First-principles data

According to HSE06-D3(BJ) on r²SCAN+rVV10 geometries, N/1H-MoS2 (one N atom, pristine free-standing monolayer) (at the transition state for passing through) (remark: bonds of the sheet break open) has a net magnetic moment of 1 μ_B and a theoretical occupied–unoccupied gap at the Brillouin-zone centre (81-atom periodic sheet) of 1.43 eV.
At the DFT-HSE06 level, a Si dangling bond (backed by three Si, a centre of the Pb family) with added SH near the interface of interface between SiO2 and Si(001) in model 3 (0.9 Å into the Si from interface 1) (remark: one site in one model) shows a net spin magnetic moment in charge state 0 of 0.00 μ_B.
According to HSE06+D3(BJ), a dangling bond on twofold Al-coordinated O with H added near the interface between amorphous Al2O3 and a MoS2 monolayer (1.8 Å into the amorphous Al2O3 from interface 1) (remark: one site in one model) has a net spin magnetic moment in charge state 0 of 0.00 μ_B.
At the DFT-HSE06 level, carbon substituting for silicon with added hydrogen close to the interface of SiO2 with the (0001) and (000-1) faces of 4H-SiC (5.8 Å into the 4H-SiC from interface 1, the Si face, (0001), of 4H-SiC against SiO2) (remark: one site in one model) shows a net spin magnetic moment in charge state -1 of 0.00 μ_B.